Simulation summary

[r2SCAN] NdMgCu4 [F-43m]: phonon-limited resistivity at 300 K along the best direction in r2SCAN, with any correction for spin-orbit coupling = 20.00 μΩ cm
[r2SCAN] Y2AsBr2 [P-3m1]: phonon-limited resistivity at 300 K along the best direction in r2SCAN, with any correction for spin-orbit coupling = 23.60 μΩ cm
[r2SCAN] Ti4C3O [R-3m]: phonon-limited resistivity at 300 K along the best direction in r2SCAN, with any correction for spin-orbit coupling = 30.34 μΩ cm
[r2SCAN] TmRh3C [Pm-3m]: phonon-limited resistivity at 300 K along the best direction in r2SCAN, with any correction for spin-orbit coupling = 27.15 μΩ cm
[r2SCAN] Ca2Pd2Ge [C2/c]: phonon-limited resistivity at 300 K along the best direction in r2SCAN, with any correction for spin-orbit coupling = 26.70 μΩ cm
[r2SCAN] Nb4GaC3 [P63/mmc]: phonon-limited resistivity at 300 K along the best direction in r2SCAN, with any correction for spin-orbit coupling = 29.70 μΩ cm
[r2SCAN] Sc4GaO [Cmcm]: phonon-limited resistivity at 300 K along the best direction in r2SCAN, with any correction for spin-orbit coupling = 78.21 μΩ cm
[r2SCAN] SrCaMg [P4/nmm]: phonon-limited resistivity at 300 K along the best direction in r2SCAN, with any correction for spin-orbit coupling = 17.74 μΩ cm, product of density and phonon-limited resistivity at 300 K = 38.4 μΩ cm g/cm³